{"compound": "a 6-atom W cluster on α-cristobalite SiO2(101) with 2.4 OSiMe3 and 2.4 OH per nm²", "system": "lowest heaped or upright form", "method": "r²SCAN+rVV10", "remark": "may include a change of the surface itself; an atom lies within the surface", "shortest W-W distance within the cluster [Å]": 2.40, "shortest distance to a surface H atom [Å]": 2.20, "net Bader charge on the cluster [e]": 0.47, "net Hirshfeld spin moment on the cluster [μB]": 1.6, "adhesion energy against the free cluster frozen in this shape (positive if bound) [eV]": 2.92}
{"compound": "OH-covered amorphous HfO2 (6.7 nm⁻²)", "system": "etch step *Hf + *OH + HCl(g) → *Hf-Cl + H2O(g) (HCl turning OH into H2O), cell area 1.19 nm²", "method": "r²SCAN+rVV10", "remark": "not checked against measurements; one patch of a glass that a learned potential made", "reaction energy (from the separated reactants to the separated products) [eV]": 0.55, "reaction energy (from the separated reactants to the separated products, at the best site found) [eV]": -0.69, "reaction energy (from the separated reactants to the adsorbed products, before desorption) [eV]": -0.66}
{"compound": "cubic zinc-blende AlN with 16.7% of the cations substituted by Mg and 16.7% by Sn", "system": "fully relaxed Al32Mg8Sn8N48 supercell, one special quasi-random structure", "method": "r²SCAN+rVV10", "remark": "not checked against measurements", "energy relative to the wurtzite phase [meV per formula unit]": 16.6}
{"compound": "reconstructed a-Al2O3 surface with F", "system": "one impact of a neutral 35 eV Ar atom, incidence 0° from the normal, target 0.1 Å from the outermost atom, F, straight path 0.07 Å from F elevated 1.3 Å above the top and 0.98 Å from Al at the top, T_slab = 0 K, depth counted down from the host's highest atom, negative above", "method": "r²SCAN molecular dynamics", "remark": "one trajectory, not a mean; a learned potential made the glass", "kinetic energy of the slab (at 291.7 fs) [eV]": 9.49, "kinetic energy of the slab (at 333.7 fs) [eV]": 9.85}